Computed values

* monoclinic ZrO2 in P21/c, N on O's site next to Y on Zr's site, charge +3, spin 1/2, on the O site with 3 Zr at a mean 2.09 Å, about C1 symmetry, nucleus: Zr with 6 O at 2.07 to 2.20 Å and 1 N at 2.42 Å, 2.42 Å from the atom with the most spin: DD-PBE0 on HSE06 geometries (remark: the isotropic part lacks core polarization) axial hyperfine parameter b of ⁹¹Zr (defined by A∥ = a + 2b) 0.65 MHz